DFT results

Formula  Space group  Case  Functional  Remark  Result
Li2ZnGeO4  Pmn2_1, orthorhombic  CB electrons  HSE06 + spin-orbit coupling  -  S (900 K, doping 1e+18 cm⁻³) -521 μV K⁻¹; S (900 K, doping 1e+19 cm⁻³) -324 μV K⁻¹; S (900 K, doping 1e+20 cm⁻³) -145 μV K⁻¹
NdRuAsO  P4/nmm  holes  r²SCAN + spin-orbit coupling  The undoped crystal's own electrons and holes change the coefficient by 10 μV/K or more up to 10²¹ per cm³ at 300 K, up to 10²¹ at 600 K and up to 10²¹ at 900 K, and the second set's often at heavier doping and lower temperature too. Those values hang on the overlap, and on giving electrons and holes the same relaxation time. r2SCAN can close a real gap. In the DFT code and without spin-orbit coupling, HSE06 gives these bands no gap  S (300 K, doping 1e+18 cm⁻³) 3 μV K⁻¹; S (300 K, doping 1e+19 cm⁻³) 3 μV K⁻¹; S (300 K, doping 1e+20 cm⁻³) 3 μV K⁻¹; S (300 K, doping 1e+21 cm⁻³) 1 μV K⁻¹
AgCu3In4Te8  P1, triclinic  -  r²SCAN + spin-orbit coupling  The undoped crystal's own electrons and holes change the coefficient by 10 μV/K or more up to 10¹⁸ per cm³ at 600 K and up to 10¹⁹ at 900 K, and the second set's often at heavier doping and lower temperature too. Those values, of which some even have their sign reversed, hang on the gap, and on giving electrons and holes the same relaxation time. r2SCAN usually makes a gap too narrow. HSE06 gives these bands a gap of 0.75 eV  thermoelectric power of the undoped crystal along its lowest-resistivity direction at room temperature -402 μV K⁻¹; thermoelectric power of the undoped crystal along its lowest-resistivity direction at 600 K -197 μV K⁻¹; thermoelectric power of the undoped crystal along its lowest-resistivity direction at 900 K -148 μV K⁻¹; intrinsic Seebeck coefficient along the second most conductive axis at room temperature -402 μV K⁻¹; intrinsic Seebeck coefficient along the second most conductive axis at 600 K -197 μV K⁻¹; intrinsic Seebeck coefficient along the second most conductive axis at 900 K -146 μV K⁻¹
Sc3AlO  Pm-3m  -  DFT (r2SCAN)  -  RMS Fermi speed 0.37 ×10⁶ m/s; ħω_ln 25 meV; ħω̄_2 30 meV; electron-phonon coupling constant λ times mean square phonon energy 370 meV²; energy below which phonons contribute 50% of the EPC constant λ 26 meV; highest phonon energy ħω_max 61 meV
PbZrO3  Pba2, orthorhombic  p-type carriers  HSE06 + spin-orbit coupling  -  S (900 K, doping 1e+18 cm⁻³) 707 μV K⁻¹; S (900 K, doping 1e+19 cm⁻³) 509 μV K⁻¹; S (900 K, doping 1e+20 cm⁻³) 313 μV K⁻¹; S (900 K, doping 1e+21 cm⁻³) 131 μV K⁻¹
Rb2NiF6  Fm-3m, cubic  at 300 K  r²SCAN+U  -  frequency ω at which the normalized cumulative κL reaches 50% 46 cm⁻¹; frequency ω at which the normalized cumulative κL reaches 90% 82 cm⁻¹
KB21H18  C2  -  DFT (r2SCAN)  -  second-order elastic constant C11 16.5 GPa; second-order elastic constant C12 4.2 GPa; second-order elastic constant C13 6.7 GPa; second-order elastic constant C22 17.4 GPa; second-order elastic constant C23 4.6 GPa; second-order elastic constant C33 24.3 GPa
double perovskite LiSr2ReO6  I4/m, tetragonal  -  DFT (r2SCAN)  -  E above hull 0.0 meV atom⁻¹; cohesive energy per atom 5.55 eV atom⁻¹; density 6.33 g/cm3; E_form (SOC) -2.572 eV atom⁻¹